We ran HSE on CsGeBr3 [P4/mmm] and found that its median optical excitation energy is 4.560 eV. We ran GGA-PBEsol on Fe5Pt4Ni [P4/mmm, No. 123] and found that its ΔHf is -0.15 eV/atom. When HfTa3Nb3C7 [R3m, No. 160] is calculated with SevenNet-0 (machine-learned potential), the GH is 134.1 GPa, the VRH-averaged elastic modulus E is 349.5 GPa, the C11 is 461.3 GPa, the C12 is 190.4 GPa, the C13 is 231.8 GPa and the C33 is 426.3 GPa. When Sn4TeS7 [P3m1, No. 156] (+3% biaxial strain in the (0001) plane) is calculated with HSE06+D3(BJ), the average electron effective mass is 0.46 m₀. When Sr12Si3GeO4 [Pm, No. 6] (+3% uniaxial strain along [001]) is calculated with CAM-B3LYP, the computed VBM–CBM gap is 3.30 eV. We ran HSE on HfIrCu [Cmcm] and found that its lowest optical phonon frequency at Γ (imaginary shown as negative) is 82.86 cm⁻¹. When Cu2N2C2SO [Pm, No. 6] is calculated with DSH, the computed VBM–CBM gap is 4.25 eV. When NiAs-type BeSe (at 8 GPa) is calculated with DFT-LDA, the average electron effective mass is 0.44 m₀.